First-principles data

We ran r²SCAN on MoTaC [P3m1] and found that its Ta 5d contribution to N(E_F) in states per eV per Ta atom is 0.38, its Mo 4d contribution to N(E_F) in states per eV per Mo atom is 0.57 and its C 2p contribution to N(E_F) in states per eV per C atom is 0.058. We ran r²SCAN on Au5Ga2Bi2 [P-1] and found that its Au 5d contribution to N(E_F) in states per eV per Au atom is 0.085, its Ga 4s contribution to N(E_F) in states per eV per Ga atom is 0.073, its Ga 4p contribution to N(E_F) in states per eV per Ga atom is 0.38, its Bi 6s contribution to N(E_F) in states per eV per Bi atom is 0.019 and its Bi 6p contribution to N(E_F) in states per eV per Bi atom is 0.69. We ran r²SCAN on AlHf2Ge [P2_1/m] and found that its Hf 5d contribution to N(E_F) in states per eV per Hf atom is 0.74, its Al 3p contribution to N(E_F) in states per eV per Al atom is 0.12, its Ge 4s contribution to N(E_F) in states per eV per Ge atom is 0.005 and its Ge 4p contribution to N(E_F) in states per eV per Ge atom is 0.066. When GaY8As3Se4 [R-3m] is calculated with r²SCAN, the Y 4d contribution to N(E_F) in states per eV per Y atom is 0.39, the Ga 4s contribution to N(E_F) in states per eV per Ga atom is 0.002, the Ga 4p contribution to N(E_F) in states per eV per Ga atom is 0.27, the As 4s contribution to N(E_F) in states per eV per As atom is 0.002, the As 4p contribution to N(E_F) in states per eV per As atom is 0.060 and the Se 4p contribution to N(E_F) in states per eV per Se atom is 0.058. When Cu2Zr2Si3 [Cmcm] is calculated with r²SCAN, the Zr 4d contribution to N(E_F) in states per eV per Zr atom is 0.72, the Cu 3d contribution to N(E_F) in states per eV per Cu atom is 0.067 and the Si 3p contribution to N(E_F) in states per eV per Si atom is 0.10. We ran r²SCAN on Al5HfMg2 [I4/mmm] and found that its Hf 5d contribution to N(E_F) in states per eV per Hf atom is 0.57 and its Al 3p contribution to N(E_F) in states per eV per Al atom is 0.25. When La8Al2Ge [C2/m] is calculated with r²SCAN, the La 5d contribution to N(E_F) in states per eV per La atom is 0.85, the La 4f contribution to N(E_F) in states per eV per La atom is 0.099, the Al 3p contribution to N(E_F) in states per eV per Al atom is 0.24, the Ge 4s contribution to N(E_F) in states per eV per Ge atom is 0.020 and the Ge 4p contribution to N(E_F) in states per eV per Ge atom is 0.24. We ran r²SCAN on Zr2Hf3CaN6 [C2/m] and found that its Ca 3d contribution to N(E_F) in states per eV per Ca atom is 0.086, its Hf 5d contribution to N(E_F) in states per eV per Hf atom is 0.21, its Zr 4d contribution to N(E_F) in states per eV per Zr atom is 0.54 and its N 2p contribution to N(E_F) in states per eV per N atom is 0.065.